At the DFT (r2SCAN) level, indium vacancy (V_In) close to the interface between amorphous HfO₂ and amorphous In₂O₃ (d_int = 3.0 Å (in a-In₂O₃, from interface #1)) (remark: one site in one model; a metastable level in HSE06; the glass itself may hold the carrier; includes a wider rearrangement of the stack; a broken-symmetry spin state; the same calculation in HSE06 missed its lab check) shows a defect level (+3/+2) above E_V of a-In₂O₃ of 0.01 eV and a defect level (+2/+1) above E_V of a-In₂O₃ of 0.23 eV.